Computed values

[RPBE] Ge-doped Σ7 (21-30)[0001] symmetric tilt grain boundary of hcp Ru, one segregated atom for every 0.61 nm² of boundary (remark: the same calculation in r2SCAN missed its lab check): segregation energy from a substitutional site in bulk Ru (negative if bound) (most stable site) = -1.13 eV